Computed values

Task: estimate the DFT-r2SCAN result for Al2VO4(PO4) (space group No. 81).
Answer: net moment 0.0 μB per atom

Task: estimate the r²SCAN+rVV10 result for tantalum dioxide (TaO2) (space group No. 20).
Answer: net moment 0.0 μB per atom

Task: estimate the r²SCAN+rVV10 result for ThPtBiH (space group No. 216).
Answer: net moment 0.0 μB per atom

Q: What does optB86b-vdW give for RbNbOI4 (space group No. 5)?
A: The net moment is 0.0 μB per atom.

Task: estimate the r²SCAN+rVV10 result for spinel Lu2MgSe4.
Answer: net moment 0.0 μB per atom

Q: What does DFT-r2SCAN give for ZnZr(BO3)2 (space group No. 148)?
A: The net moment is 0.0 μB per atom.

Task: estimate the DFT-r2SCAN result for Li2CdGeO4 (space group No. 121).
Answer: net moment 0.0 μB per atom

Task: estimate the DFT-r2SCAN result for NbTc (space group No. 129).
Answer: net moment 0.0 μB per atom

Q: What does DFT-r2SCAN give for hexagonal rhenium diboride?
A: The net moment is 0.0 μB per atom.

Q: What does DFT-PBEsol give for LiOs2Be7Si2 (space group No. 156)?
A: The net moment is 0.0 μB per atom.

Q: What does DFT-r2SCAN give for LiMgF3 (space group No. 148)?
A: The net moment is 0.0 μB per atom.

Q: What does DFT-r2SCAN give for K2CdP2O7 (space group No. 15)?
A: The net moment is 0.0 μB per atom.